- La3TbO6 (R-3): HSE06 birefringence at 193 nm on HSE06's bands 0.038, refractive index at 193 nm on HSE06's bands 2.60
- O4SnV (#65): HSE06 birefringence at 193 nm on HSE06's bands 0.279, refractive index at 193 nm on HSE06's bands 2.24
- InCr(BO3)2 (R-3): HSE06 birefringence at 193 nm on HSE06's bands 0.101, refractive index at 193 nm on HSE06's bands 2.35
- F6Mn2Sr (#162): HSE06 birefringence at 193 nm on HSE06's bands 0.020, refractive index at 193 nm on HSE06's bands 1.53
- Sr3AlSb3 (Cmce): HSE06 birefringence at 193 nm on HSE06's bands 0.105, refractive index at 193 nm on HSE06's bands 1.19
- spinel Mn2O4Zn: HSE06 birefringence at 193 nm on HSE06's bands 0.330, refractive index at 193 nm on HSE06's bands 2.45